Simulation summary

Formula  Space group  Case  Functional  Remark  Step-edge binding energy E_b (most favourable terrace site to most favourable step site, positive for attraction to the step) [eV]  Change in step formation energy per unit length when Cl moves from a terrace site to a step site [meV/Å]  log₁₀ of the step/terrace Boltzmann population ratio per site at 25 °C (lowest-energy site of each, dilute limit)  log₁₀ of the step/terrace Boltzmann population ratio per site at 200 °C (lowest-energy site of each, dilute limit)  log₁₀ of the step/terrace Boltzmann population ratio per site at 400 °C (lowest-energy site of each, dilute limit)
Cu  Fm3̄m  Cl atom adsorption on the (111) surface, (332) vicinal, no reconstruction, step B (close-packed, triangular microfacet), 11.7 Å terraces, 1 Cl/7.6 Å of step  RPBE on rescaled PBEsol geometries  not checked against measurements  0.35  -45  6.0  3.8  2.7